At the r2SCAN level, Sn4CdTe5 (P-6m2) shows a volume per atom of 39 Å³ per atom.
According to r2SCAN, Cr<sub>7</sub>Si (Pm-3, cubic) has a formation energy from the elements of 0.1 eV/atom.
According to PBEsol+DMFT, Pt<sub>5</sub>Ni<sub>7</sub> (P2, monoclinic) has a maximum dynamically screened moment of a d shell in the paramagnetic state of 0.442 μ_B, a largest instantaneous d-shell magnetic moment of 1.058 μ_B and a mass enhancement m*/m of 1.953.
At the HSE06+D3(BJ) level, C<sub>6</sub>H<sub>16</sub>Cu<sub>2</sub>N<sub>2</sub>O<sub>12</sub> (P-1, triclinic) (at 1.5 GPa) shows a theoretical smallest direct gap of 0.728 eV.
According to PBEsol, BAl<sub>4</sub>P<sub>4</sub>As (R3m, rhombohedral) has an electron effective mass m* of 0.21 m₀.
According to HSE06, PdNiSn (P-62m, hexagonal) has a volume per atom of 16 Å³ per atom.
At the PET-MAD-S 1.6 (machine-learned potential) level, Sr2PtPdPb4 (Amm2) shows a Hill shear modulus of 15.25 GPa, a VRH Young's modulus of 40.98 GPa, a Poisson's ratio (Hill) of 0.344, an aggregate compressional wave velocity V<sub>P</sub> of 2.530 km/s, a transverse acoustic velocity v<sub>T</sub> in polycrystalline form of 1.235 km/s and a θ<sub>D</sub>^el of 137.5 K.
According to optB88-vdW, Sc<sub>5</sub>BiSe<sub>4</sub> (Immm, orthorhombic) (-0.5% (001) biaxial strain) has an electronic DOS in a window of about ±0.2 eV centered on the Fermi energy of 0.590 states/eV per atom.
At the LDA level, Sr<sub>2</sub>Mg<sub>2</sub>ZnAu<sub>3</sub>In<sub>4</sub> (Cm, monoclinic) shows an electronic DOS in a window of about ±0.4 eV centered on the Fermi energy of 0.387 states/eV per atom.
According to PBEsol, NbRuCoAl (Pmmm, orthorhombic) (remark: without LO-TO splitting) has an ω<sub>max</sub>(Γ) of 373 1/cm.
At the PBEsol level, Ni<sub>2</sub>CuSn (Amm2, orthorhombic) (using the Ni<sub>2</sub>AgSn cell parameters) shows a theoretical E<sub>gap</sub> of 0.0 eV.
According to PBEsol, PbHg<sub>4</sub>Se<sub>2</sub>Te<sub>3</sub> (C2/m, monoclinic) has a ⟨d⟩ from the Pb site to its 6 NNs of 3.037 Å.
At the r2SCAN level, MnTiF<sub>6</sub> (R-3, rhombohedral) shows a Hill shear modulus of 22.22 GPa, a VRH Young's modulus of 44.04 GPa, an elastic stiffness constant C<sub>11</sub> of 38.89 GPa, an elastic stiffness constant C<sub>12</sub> of -17.25 GPa, an elastic stiffness constant C<sub>13</sub> of 14.72 GPa and an elastic stiffness constant C<sub>33</sub> of 63.09 GPa.
At the r2SCAN level, LuCo<sub>3</sub>CuC (P6/mmm, hexagonal) (+1.6% [0001] uniaxial strain, lateral dimensions fixed) shows an average nearest-neighbor distance ⟨d<sub>NN</sub>⟩ of 2.178 Å, a d<sub>min</sub>(Lu–first shell) of 2.796 Å and a maximum first-shell bond length around lutetium of 3.361 Å.
According to PBEsol, ZnAl<sub>2</sub>SnN<sub>4</sub> (Cm, monoclinic) has a volume per atom of 12 Å³ per atom.
At the HSE06+D3(BJ) level, C6H6N4O2 (P-1) (remark: doubtful) shows a m<sub>h</sub>* (harmonic average over directions) of 4.857 m₀.